Compound; Space group; System; Theory; Remark; Result
Co2PtPd; P4mm; -; EAM (force field); -; lowest optical phonon at the zone centre (negative if imaginary) 37.56 cm⁻¹
CoNiCu2; P4mm; (001) in-plane biaxial strain of -1.2%; EAM (force field); -; volume 11.3 Å³/atom
ordered Hf0.25Zr0.75O2; P2; -; optB88-vdW; -; calculated smallest direct gap 4.356 eV
CsFe2SiAs; I4mm; ↑↓↑↓ spin stacking of (001) planes; SCAN; doubtful: it includes the strain energy of another functional's geometry; energy relative to the ferromagnetic start 2.47 meV per Fe atom
In5P4As; I-4; -; PBE; doubtful: the gap is so narrow that the bands may be inverted; hole mass (harmonic mean over directions) 0.063 m_e
AlBiFe2O6; R3; +3% [0001] uniaxial strain, lateral dimensions fixed; PBEsol; -; "hole mass (harmonic mean over directions) 1.641 m_e; largest spin moment on one atom 3.674 μB; energy relative to the unstrained cell 5.536 meV/atom; uniaxial stress, positive in tension 5.742 GPa"
Ge3Si; P3m1; +1.5% biaxial strain in the (0001) plane, other dimensions held; GFN1-xTB (tight binding); without LO-TO splitting; highest zone-center phonon frequency 300 cm-1
Rh5CoAl6; Cmmm; -; PET-OMat-S (machine-learned potential); -; bulk modulus 186 GPa
RuCoSi2; P4/mmm; -; SevenNet-l3i5 (machine-learned potential); -; volume 12.1 Å³/atom
NbSiO4; Cmmm; -; AM05; -; density of states within about 0.2 eV of the Fermi level 0.205 states/eV per atom
antimony sulfide; R-3m; (0001) in-plane biaxial strain of +0.5%; PBE+D3(BJ); -; "energy relative to the unstrained cell 0.392 meV/atom; mean in-plane stress, positive in tension 0.538 GPa"
Co6Pd; C2/m; -1.2% biaxial strain in the (001) plane; PBEsol; -; "lattice constant a 7.815 Å; lattice constant b 3.491 Å; lattice constant c 5.667 Å; density 9.987 g/cm³; mean distance to the nearest neighbour 2.421 Å; shortest distance from Pd to its first shell of neighbours 2.498 Å"